Within DFT (PBEsol), Ti2TaMoGeSi [Pm] (2 + 2 superlattice) is found to have a density of states within about 0.4 eV of the Fermi energy of 0.687 states/eV per atom.
BiNbTi [P4/nmm] was studied in r2SCAN meta-GGA (remark: doubtful: the average over energy may be far from the value at the Fermi level itself, and can even change the other way), where its density of states within about 0.4 eV of the Fermi energy equals 0.625 states/eV per atom.
CoRhWMo [Pmmm] ((2,2) superlattice) was studied in DFT (PBEsol) (remark: doubtful: differences from other cells or methods may come from unequal k-meshes, smearings or other settings), where its density of states within about 0.4 eV of the Fermi energy equals 0.737 states/eV per atom.
Co2TiAs2 [P-3m1] was studied in r2SCAN meta-GGA (remark: doubtful: the average over energy may be far from the value at the Fermi level itself, and can even change the other way), where its density of states within about 0.4 eV of the Fermi energy equals 0.791 states/eV per atom.
Within DFT-LDA, InCr2Y2 [Cmmm] is found to have a density of states within about 0.4 eV of the Fermi energy of 1.077 states/eV per atom.
Ni2Co2Fe [P4/m] ((1,1) superlattice) was studied in TASK, where its density of states within about 0.4 eV of the Fermi energy equals 0.804 states/eV per atom, its near-E_F spin polarization equals -69.53 % and its highest spin magnetic moment among all atomic sites equals 3.106 μ_B.
SnInPt2Ba2Ge4 [P4mm] ((1,1) superlattice) was studied in HSE06 hybrid DFT, where its density of states within about 0.4 eV of the Fermi energy equals 0.288 states/eV per atom.
Within r2SCAN meta-GGA, Pt2Ir2W [P4/m] ((1,1) superlattice) is found to have a density of states within about 0.4 eV of the Fermi energy of 0.945 states/eV per atom.
BiInMnZr3Hf3 [P-6] ((1,1) superlattice) was studied in DFT (PBEsol), where its density of states within about 0.4 eV of the Fermi energy equals 0.966 states/eV per atom.
InAu2Ba2 [Immm] was studied in MS-PBEl, where its density of states within about 0.4 eV of the Fermi energy equals 0.616 states/eV per atom.
Al2NiCoTi [Pc] ((2,2) superlattice) was studied in optPBE-vdW, where its density of states within about 0.4 eV of the Fermi energy equals 0.908 states/eV per atom, its near-E_F spin polarization equals -9.00 % and its highest spin magnetic moment among all atomic sites equals 0.709 μ_B.
Within AM05, Zn2CuLaSi [Imm2] is found to have a density of states within about 0.4 eV of the Fermi energy of 0.397 states/eV per atom.
Ir2Ti2ZrHf [Imm2] ((1,1) superlattice) was studied in DFT (PBEsol), where its density of states within about 0.4 eV of the Fermi energy equals 0.771 states/eV per atom.
Ga2AlAuLa [Imm2] was studied in HSE06 hybrid DFT, where its density of states within about 0.4 eV of the Fermi energy equals 0.212 states/eV per atom.
AgCuRu2Mg4 [P4/mmm] ((2,2) superlattice) was studied in rMS-RPBEl, where its density of states within about 0.4 eV of the Fermi energy equals 0.481 states/eV per atom.
Al3PtCu [P2/m] ((1,1) superlattice) was studied in DFT-LDA, where its density of states within about 0.4 eV of the Fermi energy equals 0.209 states/eV per atom.
Within LDA (VWN), Co4FeNb [F-43m] is found to have a density of states within about 0.4 eV of the Fermi energy of 1.316 states/eV per atom, a near-E_F spin polarization of -51.48 % and a highest spin magnetic moment among all atomic sites of 2.572 μ_B.
Within DFT-LDA, AuPt3 [Pm-3m] (remark: doubtful) is found to have a density of states within about 0.4 eV of the Fermi energy of 1.178 states/eV per atom.
Within DFT-LDA, Cu2AgI4 [P-42m] is found to have a density of states within about 0.4 eV of the Fermi energy of 0.776 states/eV per atom.
Within DFT (PBEsol), In4NiCuAg2 [P-6m2] ((2,2) superlattice) is found to have a density of states within about 0.4 eV of the Fermi energy of 0.417 states/eV per atom.
AuW3 [Pm-3n] was studied in DFT (PBEsol), where its density of states within about 0.4 eV of the Fermi energy equals 0.674 states/eV per atom.
CoGe [Pnma] was studied in HSE06 hybrid DFT, where its density of states within about 0.4 eV of the Fermi energy equals 0.480 states/eV per atom.
hexagonal HfB2 was studied in optB88-vdW, where its density of states within about 0.4 eV of the Fermi energy equals 0.099 states/eV per atom, its VRH shear modulus G equals 236.7 GPa, its Hill-averaged Young's modulus equals 541.0 GPa, its elastic stiffness constant C11 equals 588.6 GPa, its elastic stiffness constant C12 equals 69.83 GPa and its elastic stiffness constant C13 equals 129.2 GPa. In experiments on it, the shear modulus is 228 GPa and the Young's modulus is 500 GPa (298 K).
AlTe [Fm-3m] was studied in r2SCAN+D3(BJ), where its density of states within about 0.4 eV of the Fermi energy equals 0.401 states/eV per atom.
Zn2CoMn [P4/mmm] was studied in DFT-LDA, where its density of states within about 0.4 eV of the Fermi energy equals 0.736 states/eV per atom, its near-E_F spin polarization equals -45.75 %, its highest spin magnetic moment among all atomic sites equals 2.796 μ_B, its E_MCA (positive: easy axis, negative: easy plane) equals -0.006 meV/atom, its K_MCA (> 0 for an easy axis) equals -0.073 MJ/m³ and its orbital part of the moment on the most strongly magnetic element equals 0.033 μ_B.
Within r2SCAN-L, NbSe2 [R-3m] is found to have a density of states within about 0.4 eV of the Fermi energy of 0.553 states/eV per atom.
CoFeRu4Sc6 [Pmmm] ((1,1) superlattice) was studied in HSE06 hybrid DFT, where its density of states within about 0.4 eV of the Fermi energy equals 0.447 states/eV per atom, its near-E_F spin polarization equals -22.70 % and its highest spin magnetic moment among all atomic sites equals 2.968 μ_B.
FePtNi [P-6m2] was studied in r2SCAN meta-GGA, where its density of states within about 0.4 eV of the Fermi energy equals 0.671 states/eV per atom, its near-E_F spin polarization equals -60.05 % and its highest spin magnetic moment among all atomic sites equals 3.239 μ_B.
Co2RuFeSc8 [P422] ((1,1) superlattice) was studied in HISS, where its density of states within about 0.4 eV of the Fermi energy equals 0.624 states/eV per atom.
Within LDA (VWN), Sn4CuNi [P4/mmm] is found to have a density of states within about 0.4 eV of the Fermi energy of 0.410 states/eV per atom.
RhIrV2 [Cmmm] ((2,2) superlattice) was studied in r2SCAN meta-GGA, where its density of states within about 0.4 eV of the Fermi energy equals 0.678 states/eV per atom.
Within HSE06 hybrid DFT, CoRhMo2 [P4/mmm] is found to have a density of states within about 0.4 eV of the Fermi energy of 0.460 states/eV per atom.